Computed values

| crystal | symmetry | case | functional | energy of cleavage [J/m2] |
|---|---|---|---|---|
| Br4MnPb | P2/m, #10 | isolated sheet, 2-layer | r²SCAN+rVV10 | 0.20 |